{"formula": "amorphous Ga2O3", "case": "reaction Ga-O + H2S → Ga-SH + H-O of one molecule with one Ga-O bond, at one 1.91 Å bond picked for a low transition state, with the attacked Ga bonded to 5 O, and the leaving O to 3 Ga at angles of 120° and 121° to the bond, with the molecule beside it, before it reacts", "xc": "r2SCAN+rVV10", "remark": "a learned potential made the glass", "interatomic distance from the attacked Ga center to the leaving-group O [Å]": 1.93, "internuclear distance r between the attacked gallium and the sulfur of the attacking molecule [Å]": 3.28, "distance d(S–H) between the molecule's S and the H being transferred [Å]": 1.35, "separation between the departing oxygen and the hydrogen being transferred [Å]": 2.31}